r²SCAN run on 4H-SiC (space group P63mc), Al on Si's site next to vanadium (V, which isn't a vacancy) on Si's site, 4H polytype, charge 0, on the Si site with 4 C at 1.89 to 1.90 Å and the Si site with 4 C at 1.88 to 1.89 Å, atom: C with 1 V at 1.88 Å, 2 Si at 1.88 Å and 1 Al at 2.03 Å, 1.9 Å from the defect finished: Bader charge of C (ground state) = -2.29 e, change in the Bader charge of C (from the perfect crystal) = 0.44 e
r2SCAN on r2SCAN+rVV10 geometries run on α-cristobalite SiO₂(101) with 4.9 Q³ silanols/nm², C atom (in C2H6Al; bonded to 3 H and C) of the adsorbed product of the step O-AlEt2* → O-AlHEt* + CH2=CH2 (earlier: AlEt3 monomer binds at O-H and loses Et as C2H6), coverage = 0.61/nm2 (remark: the product may have lower forms) finished: Bader charge of C (ground state) = 0.05 e, Bader charge of C (with the core hole, counting its charge) = -1.07 e, adsorbate's gain of Bader electrons with the core hole (which overstates the charge transfer) = 0.06
r2SCAN on r2SCAN+rVV10 geometries run on hydroxylated (1̄11) surface of monoclinic ZrO₂ with 4.5 bridging OH groups per nm², C atom (bonded to 3 H and Ga; C-Ga 1.98 Å) of intact adsorbed GaMe3, coverage = 0.75/nm2 (remark: a bond of the surface opens) finished: Bader charge of C (ground state) = -0.45 e, Bader charge of C (with the core hole, counting its charge) = -1.20 e, adsorbate's gain of Bader electrons with the core hole (which overstates the charge transfer) = 0.10
r2SCAN on r2SCAN+rVV10 geometries run on fluorinated monoclinic HfO2(-111), with 18.3 F per nm², C atom (bonded to 3 H and C) of intact adsorbed BuSH, coverage 0.76 per nm² (remark: the surface is metastable, as it has a lower form; a bond of the surface opens) finished: Bader charge of C (ground state) = -0.03 e, Bader charge of C (with the core hole, counting its charge) = -1.09 e, adsorbate's gain of Bader electrons with the core hole (which overstates the charge transfer) = 0.06